Simulation summary

(000-1) face of 4H-SiC with one H on each top C atom, after adsorbing 2.0 H atoms per nm², removal of one surface atom as SiH(g), 0.98 nm^2 surface supercell; RPBE//r²SCAN+rVV10 (remark: not checked against measurements; a rebuilt layer, which a real surface needn't reach; an upper bound; on the hexagonally stacked one of this polytype's two terraces); ΔE_removal at the most favorable site found, with any ligands drawn from the surface: 8.42 eV
clean adatom/rest-atom reconstructed Si(111)-(2×2) after uptake of 2.0 HBr/nm², removal of one surface atom as SiBr(g), 1.53 nm^2 surface supercell; rev-vdW-DF2//r²SCAN+rVV10 (remark: not checked against measurements; a rebuilt layer, which a real surface needn't reach; an upper bound); ΔE_removal at the most favorable site found, with any ligands drawn from the surface: 4.62 eV
initially bare Mo(211), after adsorbing 16.5 Br per nm², removal of one surface atom as MoBr2(g), 0.97 nm² cell; rev-vdW-DF2//r²SCAN+rVV10 (remark: not checked against measurements; a rebuilt layer, which a real surface needn't reach; an upper bound); ΔE_removal at the most favorable site found, with any ligands drawn from the surface: 4.57 eV
germanium (111) surface, fully chlorine-terminated with one Cl per top Ge atom, after adsorbing 3.2 Cl per nm², removal of one surface atom as GeCl3(g), 1.25 nm^2 surface supercell; RPBE//r²SCAN+rVV10 (remark: not checked against measurements; a rebuilt layer, which a real surface needn't reach; an upper bound); ΔE_removal at the most favorable site found, with any ligands drawn from the surface: 1.14 eV
initially bare Au(111), after adsorbing 3.4 Cl per nm², removal of one surface atom as Au(g), 0.87 nm² cell; r²SCAN+rVV10 (remark: not checked against measurements; an upper bound); ΔE_removal at the most favorable site found, with any ligands drawn from the surface: 4.02 eV
initially bare InP(110), after adsorbing 20.4 F per nm², removal of one surface atom as InF3(g), 1.47 nm² cell; rev-vdW-DF2//r²SCAN+rVV10 (remark: not checked against measurements; a rebuilt layer, which a real surface needn't reach; an upper bound); ΔE_removal at the most favorable site found, with any ligands drawn from the surface: 3.22 eV
structurally rearranged OH-functionalized amorphous InGaZnO4 that has adsorbed 5.2 HCl molecules per square nanometer, removal of one surface atom as ZnCl2(g), 1.16 nm^2 surface supercell; rev-vdW-DF2//r²SCAN+rVV10 (remark: not checked against measurements; a rebuilt layer, which a real surface needn't reach; an upper bound; one patch of a glass that a learned potential made); ΔE_removal at the most favorable site found, with any ligands drawn from the surface: 2.33 eV
β-Si3N4(10-10) surface bearing 4.5 NH2 and 4.5 NH per nm², with 0.8 HF per nm² adsorbed, removal of one surface atom as NH3(g), 1.32 nm^2 surface supercell; RPBE//r²SCAN+rVV10 (remark: not checked against measurements; an upper bound); ΔE_removal at the most favorable site found, with any ligands drawn from the surface: 0.11 eV
Ag(100) + 12.0 O/nm² (adsorbed on the bare surface), removal of one surface atom as Ag(g), 1.33 nm^2 surface supercell; RPBE//r²SCAN+rVV10 (remark: not checked against measurements; a rebuilt layer, which a real surface needn't reach; an upper bound); ΔE_removal at the most favorable site found, with any ligands drawn from the surface: 1.62 eV
HBr-adsorbed GaN(10-10) (surface density 6.1 HBr nm⁻², no preadsorbed species), removal of one surface atom as GaBr3(g), 0.99 nm^2 surface supercell; r²SCAN+rVV10 (remark: not checked against measurements; an upper bound); ΔE_removal at the most favorable site found, with any ligands drawn from the surface: 4.96 eV
formerly bare c-TaN(100) after exchanging 2.6 N per nm² for O at 2 O per N, removal of one surface atom as NO(g), 0.77 nm^2 surface supercell; r²SCAN+rVV10 (remark: not checked against measurements; a rebuilt layer, which a real surface needn't reach; an upper bound; r2SCAN+rVV10's magnetism here may be an artefact; the starting surface has a lower form); ΔE_removal at the most favorable site found, with any ligands drawn from the surface: 8.20 eV
rearranged form of bare C54-TiSi2(001), after adsorbing 3.8 O per nm², removal of one surface atom as SiO(g), 1.57 nm² cell; r²SCAN+rVV10 (remark: not checked against measurements; a rebuilt layer, which a real surface needn't reach; an upper bound); ΔE_removal at the most favorable site found, with any ligands drawn from the surface: 4.17 eV